Simulation summary

* rhombohedral AlIn2Sc2N5 in R3m, R3m atomic arrangement with 25% mixed pairs: DFT-PBEsol E − E(R-3m order, 0% unlike pairs) 11.57 meV per atom